Simulation summary

crystal, space group, case, method, remark, result
tetragonal Pd₃As(110) surface, "I4̄, No. 82", "outermost layer 2 Pd, subsurface PdAs", r2SCAN meta-GGA, -, tensile surface stress τ averaged over in-plane directions 1.5 N/m
V7S8, P-1, "(110) surface, ending in 2 S over V and, on the other side, ending in V over 2 S, V, VS2 and 2 V", r2SCAN meta-GGA, -, averaged surface energy E_surf 0.93 J m⁻²; directionally averaged mean tensile surface stress f 1.1 N/m
baddeleyite (zirconia), -, Sr replacing Zr neighboring Y replacing Zr, HSE06 hybrid DFT, the host may rearrange around Sr_Zr–Y_Zr(-1); the host may rearrange around Sr_Zr(0), "pair binding energy (Sr_Zr⁰ + Y_Zr⁻ → (Sr_Zr-Y_Zr)⁻, > 0 is attractive) 0.46 eV"
tetragonal BeCdSi₂P₄, "I4̄, No. 82", P monovacancy, r2SCAN with HSE06 band edges, -, E(+/0) - E_VBM 0.72 eV; donor ionization energy (+/0) 1.33 eV; acceptor ionization energy (0/-) 1.27 eV; E_CBM - E(0/-) 0.78 eV
rutile tin dioxide, -, Ca replacing Sn, HSE06 hybrid DFT, -, E(+/0) - E_VBM 0.29 eV; donor ionization energy (+/0) 2.55 eV; acceptor ionization energy (0/-) 0.88 eV; E_CBM - E(0/-) 1.96 eV; E(-/2-) - E_VBM 1.15 eV; E_CBM - E(-/2-) 1.69 eV
Sc2CF2, P-3m1, "B on C's site, in the growth that favours it most", r2SCAN+rVV10 with HSE06 band edges, -, midgap formation energy 1.42 eV
rossite (CaV₂O₆·4H₂O), -, "(011) slab, outermost layer H, subsurface H (out of OH), OH₂ (out of O₂H₂), O (out of O₂H₂), H, O (out of OH), OH and Ca", r2SCAN meta-GGA, -, calculated band gap at the surface 3.11 eV
orthorhombic La₂Cu₃Ga(111) surface, "Fmmm, No. 69", "outermost layer CuGa, subsurface 2 La", r2SCAN meta-GGA, -, surface energy per unit area 0.95 J m⁻²